Simulation summary

Task: estimate the r2SCAN+rVV10 result for the reaction O-[C3H9Si]* + Hf(NEtMe)4 → O-Hf(NEtMe)3* + [C3H9Si]NEtMe (Hf(NEtMe)4 = tetrakis(ethylmethylamido)hafnium) at a full inhibitor layer of (dimethylamino)trimethylsilane (bound by SiMe3(NMe2) + H* → SiC3H9* + C2H7N; 2.5 per nm²), less one molecule per cell, on a-HfO2 (6.7 OH/nm²) (surface cell area 1.19 nm²) (remark: one patch of a glass that a learned potential made; other bonds change too).
Answer: reacting Si-N distance at the transition state 1.97 Å, reacting Hf-O distance at the transition state 2.13 Å, reacting Si-O distance at the transition state 2.07 Å and reacting Hf-N distance at the transition state 2.22 Å

Task: estimate the r2SCAN+SOC + Boltzmann transport with a constant mean free path result for ScCuGe [P-62m] (r2SCAN structure) (remark: the same calculation in r2SCAN missed its lab check; the mean Hall coefficient's sign depends on the scattering that is assumed; so anisotropic that a polycrystal's value can lie far from the mean).
Answer: ordinary weak-field Hall coefficient at 295 K (negative if electron-like) (field along a) -17.7 ×10⁻¹⁰ m³/C, ordinary weak-field Hall coefficient at 295 K (negative if electron-like) (field along c) 31.7 ×10⁻¹⁰ m³/C and ordinary weak-field Hall coefficient at 295 K (negative if electron-like) (averaged over directions) -1.25 ×10⁻¹⁰ m³/C

Task: estimate the RPBE on r2SCAN geometries result for slip by 1/3[1-100] on (0001) in Ti [P63/mmc] (under 3% compressive strain along the plane's normal, counting the work against that constant stress) (remark: not checked against measurements).
Answer: unstable stacking fault energy (relaxed only along the normal) 453 mJ/m² and fault energy after the whole slip (relaxed only along the normal) 341 mJ/m²

Task: estimate the DFT (r2SCAN) result for interstitial O near the interface of HfO2/SiO2 on Si(001) (0.6 Å into the Si from interface 1, the upper (001) face of Si against SiO2, bonded to 2 Si at charge 0, bonded to 2 Si at charge -2, Fermi level at the VBM of Si, against O2 molecules) (remark: one site in one model; not checked against measurements).
Answer: formation energy (charge -1) -0.60 eV and formation energy (charge -2) -0.01 eV

Task: estimate the ωB97X-D3(BJ) result for the gas-phase ligand exchange Cu(P(CH3)3)Cp + AlH3 → CuH(P(CH3)3) + AlH2Cp.
Answer: Cu-H distance (new bond in the first product) 1.54 Å, Cu-H Mayer bond order (new bond in the first product) 0.95, Hirshfeld charge on the Cu in the first product 0.06 e, Al-C distance (new bond in the second product) 2.23 Å, Al-C Mayer bond order (new bond in the second product) 1.88 and Hirshfeld charge on the Al in the second product 0.40 e

Q: What does ωB97M-V/SMD//B3LYP-D4 give for the reaction of the silicon oxynitride model cluster Si(OSiH3)(NH2)2-NHSiH3 with aqueous OH⁻ to break the Si–N bond (3 added explicit waters, c(etchant) = 1 mol/L, along the associative path) (remark: this method missed its lab check)?
A: The electronic energy of the product complex relative to the separated reactants is -99.1 kJ/mol.

Task: estimate the r2SCAN-D4//ωB97X-D3(BJ) result for the reactant complex of the gas-phase ligand exchange TaI5 + BH3 → TaHI4 + BH2I (singlet) (remark: not checked against measurements).
Answer: enthalpy at 298 K relative to the separated reactants -34.5 kJ/mol

Task: estimate the ωB97M-V/SMD//B3LYP-D4 with no outer waters and a literature proton hydration energy result for the formation of [MnCl2(OH)(H2O)]⁻ from [MnCl2(H2O)4] in aqueous solution with release of 2 H2O and one H⁺ (remark: this method missed its lab check; the method's mean absolute error on like measurements is 4.1 log units).
Answer: pKa at 25 °C 9.2 and standard Gibbs energy of reaction at 25 °C 52.5 kJ/mol

Task: estimate the harmonic transition-state theory on optB88-vdW//rev-vdW-DF2 result for the conversion of adsorbed H2O and adsorbed chlorine into adsorbed HCl and adsorbed OH on Rh(211) (remark: the same calculation in rev-vdW-DF2 missed its lab check on barriers; freeing the products takes more than this barrier; a reactant or product has no intact minimum).
Answer: log10 of the forward rate constant in s⁻¹ (200 °C, per site at unit coverages) 0.1, log10 of the forward rate constant in s⁻¹ (300 °C, per site at unit coverages) 2.1 and log10 of the forward rate constant in s⁻¹ (400 °C, per site at unit coverages) 3.5

Q: What does r2SCAN on r2SCAN+rVV10 geometries give for a surface Ti atom (bonded to 5 O, and to O of the adsorbate; 0.7 Å below the adsorbate-free surface's top heavy atom) beside intact adsorbed HCOOH on bare anatase TiO2(101) (coverage 0.86 per nm²)?
A: The Bader charge of Ti (ground state) is 2.32 e and the Bader charge of Ti (with the core hole, counting its charge) is 2.12 e.

Q: What does RPBE on rescaled r2SCAN geometries give for a free-standing (110) nanofilm (thickness 1.21 nm) of NiAl [Pm-3m] (6 atomic layers thick, top surface covered by an ordered nitrogen overlayer at 8.6 atoms nm⁻², T = 300 K, current ∥ [1-10]) (remark: not checked against measurements)?
A: The ballistic conductance per width (Fermi level shifted by -0.2 eV) is 8.25 G₀/nm, the ballistic conductance per width (Fermi level shifted by -0.1 eV) is 8.00 G₀/nm, the ballistic conductance per width (Fermi level shifted by +0.1 eV) is 8.17 G₀/nm and the ballistic conductance per width (Fermi level shifted by +0.2 eV) is 7.20 G₀/nm.

Q: What does r2SCAN with a full core hole give for an O atom (neighbours Zn at 1.88 Å (which has 4 O), Ga at 1.90 Å (4 O), Zn at 1.96 Å (4 O), Zn at 2.04 Å (4 O)) in In-Ga-Zn oxide (amorphous, 5:1:3 metal atomic ratio) (defect-free quenched configuration #2, spectral broadening 1 eV, measured ZnO peak used as the energy calibration standard) (remark: not checked against measurements; a learned potential made the glass)?
A: The peak cross-section of the O K-edge absorption (1st of 3 peaks) is 1.35 Mb, the peak cross-section of the O K-edge absorption (2nd of 3 peaks) is 0.48 Mb and the peak cross-section of the O K-edge absorption (3rd of 3 peaks) is 0.40 Mb.

Q: What does PBEsol on rescaled r2SCAN geometries give for a free-standing 0.68 nm thick (110) film of Ir [Fm-3m] (5 atomic layers, with 9.5 Cl atoms/nm² adsorbed in an ordered layer on the top face) (remark: functionals differ widely on its moments)?
A: The largest atomic magnetic moment is 0.00 μB.

Q: What does ωB97M-V/SMD//B3LYP-D4 give for the aqueous oxidation of the Si-H bond of Si(OSiH3)3-H (a cluster model of silicon's native oxide) by H2O2 (3 further explicit waters, etchant at 1 mol/L, multistep oxidation) (remark: this method missed its lab check; the change with temperature is unreliable)?
A: The Gibbs energy barrier at 80 °C (largest rise from the reactants or any minimum reached first) is 140.5 kJ/mol and the log10 of the Eyring rate per bond in s⁻¹ (80 °C, 1 mol/L of etchant) is -7.9.

Q: What does r2SCAN with semicore states give for an O atom (bonded to 1 In and 2 Ga at 1.84 to 2.14 Å) in amorphous In-Ga-Zn oxide (In:Ga:Zn = 1:3:2) (defect-free, quenched sample 7) (remark: such values missed their lab check; a learned potential made the glass)?
A: The quadrupole coupling C_Q of ¹⁷O is 5.02 MHz.

Q: What does DD-r2SCAN give for O_N–V_Si in β-Si3N4 [P63/m] (ground-state configuration in each charge state) (remark: not checked against measurements)?
A: The relaxation volume (charge -3, Fermi level at the valence band top) is 4.1 Å³, the relaxation volume (charge -3, Fermi level at the conduction band bottom) is -2.7 Å³, the slope of the formation energy with tensile biaxial strain in the (001) plane (charge -3, Fermi level at the valence band top) is -45 meV/%, the slope of the formation energy with tensile strain under uniaxial stress along [100] (charge -3, Fermi level at the valence band top, minimum over orientations) is -75 meV/% and the slope of the formation energy with tensile strain under uniaxial stress along [100] (charge -3, Fermi level at the valence band top, maximum over orientations) is 51 meV/%.

Task: estimate the HISS result for V_O defect in amorphous In2O3 (S2 (180-atom structural model)) (remark: a learned potential made the glass; not checked against measurements).
Answer: transition level below conduction band (+2/0, between each charge's most stable site) -0.29 eV

Task: estimate the LAK on r2SCAN geometries result for an H atom (neighbours Zn at 1.75 Å (which has 5 O), Ga at 2.13 Å (4 O); nearest O at 2.22 and 2.32 Å) with the most spin in its sphere at interstitial H (charge 0; as H on metal; nearest metals Zn at 1.7 Å, Ga at 2.1 Å, Ga at 2.6 Å, Ga at 2.7 Å and Ga at 3.1 Å) in amorphous In-Ga-Zn oxide (In:Ga:Zn = 1:4:1) (remark: a learned potential made the glass; this form is never the stable one in HSE06).
Answer: isotropic ¹H hyperfine coupling 1002 MHz, principal ¹H hyperfine value (smallest in size) 1000 MHz, principal ¹H hyperfine value (middle in size) 1001 MHz and principal ¹H hyperfine value (largest in size) 1006 MHz

Q: What does DFT (r2SCAN) give for an O atom (bonded to 1 In, 1 Ga and 2 Zn; 2.63 Å from the defect) at an O vacancy holding one H (charge +1; as H on metal; the missing O was bonded to 1 Ga and 3 Zn; nearest metals Ga at 1.7 Å, Zn at 2.1 Å, Zn at 2.4 Å, Zn at 2.8 Å and Zn at 3.3 Å) in In-Ga-Zn oxide (amorphous, 1:3:6 metal atomic ratio) (remark: such values missed their lab check; a learned potential made the glass)?
A: The quadrupole coupling C_Q of ¹⁷O is -2.64 MHz and the field-gradient asymmetry η is 0.70.

Q: What does r2SCAN+rVV10 give for monoclinic (P21/c) HfO2 with Al on 3.12% of the cation sites and V on 3.12% of the cation sites (stress-free, one quasi-random Hf30AlVO64 cell)?
A: The mean static permittivity (at fixed strain) is 18.7, the lowest principal static permittivity (at fixed strain) is 15.1, the middle principal static permittivity (at fixed strain) is 19.6 and the highest principal static permittivity (at fixed strain) is 21.3.

Task: estimate the DFT-PBEsol result for the fcc Cu(111) / melt-quenched TaN (≈ 10 Å) / fcc Cu(111) trilayer (lowest-energy configuration among 3 small samples, ordered bottom → top, parallel close-packed directions, leads aligned to each other) (remark: the same calculation in r2SCAN missed its lab check; a learned potential made the glass).
Answer: rigid work of separation (at the weakest rigid cut) 2.88 J/m², relaxed work of separation (at the weakest rigid cut) 2.34 J/m², rigid work of separation (between the lower Cu and the TaN) 3.92 J/m² and rigid work of separation (between the TaN and the upper Cu) 2.88 J/m²

Q: What does PBEsol ΔSCF on r2SCAN+rVV10 geometries give for a Cl atom (in Cl2Ga; bonded to Ga, and to Ni of the surface) of reacted GaCl3 (split into Cl2Ga (on Ni and Si) and Cl (on Si)) on bare, unpassivated NiSi(010) (space group No. 62, Pnma setting, b shortest) (at a coverage of 0.89/nm²) (remark: its lab check passed, but had no case like this; the thin slab distorts; the surface is metastable, as it has a lower form; other products may be lower)?
A: The core-level Cl 2p3/2 binding energy (from the Fermi level, calibrated to one measured line) is 198.09 eV.

Task: estimate the hybrid DFT (HSE06) result for S_Si in zinc-blende SiGe (ordered phase of the alloy, minimum-energy defect configuration at each q) (remark: not checked against measurements).
Answer: transition level above the valence band top at a hydrostatic volume change of -1.5% (+1/0) 0.750 eV, transition level above the valence band top at a hydrostatic volume change of +1.5% (+1/0) 0.750 eV, transition level above the valence band top at -2% biaxial strain in the (001) plane (+1/0) 0.630 eV, transition level above the valence band top at +2% biaxial strain in the (001) plane (+1/0) 0.558 eV, transition level above the valence band top at -1% strain under uniaxial stress along [110] (+1/0) 0.676 eV and transition level above the valence band top at +1% strain under uniaxial stress along [110] (+1/0) 0.705 eV

Q: What does ωB97M-V//r2SCAN+rVV10 give for the reaction ZrH3* + F* → Zr vacancy + ZrH3F(g) at a top Zr atom (originally bonded to 6 F) on β-ZrF4(100) (1.54 nm² cell) (remark: not checked against measurements)?
A: The desorption energy of the etch product is 3.57 eV.

Task: estimate the PBE0-D3(BJ) result for the gas-phase reaction P(CF3)3 → P(CF3)2 + CF3.
Answer: bond dissociation enthalpy at 298 K 270.4 kJ/mol and reaction entropy at 298 K and 1 bar 200 J/(mol K)

Task: estimate the DFT (r2SCAN) result for vacancy-assisted Ni migration in HfN [Fm-3m] (on the N sublattice, in a pair with one N vacancy) (remark: not checked against measurements).
Answer: solute-vacancy binding energy (positive if they attract) 0.09 eV

Q: What does optB88-vdW//rev-vdW-DF2 give for AlCpI adsorbed on Al-terminated γ-TiAl(110) (remark: the same calculation in rev-vdW-DF2 missed its lab check)?
A: The formation energy (against Al(s), CH4(g), HI(g) and H2(g)) is 2.98 eV.

Task: estimate the PBEsol at r2SCAN's lattice result for B_Mg–H_i in MgO (charge state 0, C_3v symmetry).
Answer: bond length B-H (at the defect) 1.156 Å

Task: estimate the DFT (r2SCAN) result for a Ga atom (bonded to 4 O; 3.87 Å from the defect) at an O vacancy holding one H (charge +1; as H on metal; the missing O was bonded to 3 Ga; nearest metals Ga at 1.7 Å, Ga at 1.8 Å, Ga at 2.2 Å, Ga at 3.5 Å and Ga at 3.5 Å) in amorphous oxide of Ga and Zn in the atomic ratio 5:1 (remark: such values missed their lab check; a learned potential made the glass).
Answer: quadrupole coupling C_Q of ⁷¹Ga 23.6 MHz and field-gradient asymmetry η 0.58

Task: estimate the RPBE result for a single Cu adatom at a close-packed step, with Ta in every second site of its edge, of Cu(100) (remark: the added element's arrangement is assumed).
Answer: energy at the step's foot relative to the terrace -0.355 eV

Task: estimate the DFT-PBEsol result for P_i in zircon-type HfSiO4 (in the energetically most favorable arrangement on its migration route) (remark: not checked against measurements).
Answer: lowest principal value of the elastic dipole (positive if it expands the crystal) (charge -1, Fermi level at the valence band top) 9.0 eV, middle principal value of the elastic dipole (positive if it expands the crystal) (charge -1, Fermi level at the valence band top) 19.4 eV and highest principal value of the elastic dipole (positive if it expands the crystal) (charge -1, Fermi level at the valence band top) 33.0 eV

Task: estimate the RPBE on r2SCAN geometries result for cobalt impurity atoms dissolved in Ta2N [P-31m] (chemical potentials bounded by the elemental phases or spontaneous vacancy formation, competing compounds not considered) (remark: not checked against measurements).
Answer: equilibrium activation energy of diffusion as an interstitial, from its most stable site (Ta-rich) 3.20 eV and equilibrium activation energy of diffusion as an interstitial, from its most stable site (N-rich) 4.37 eV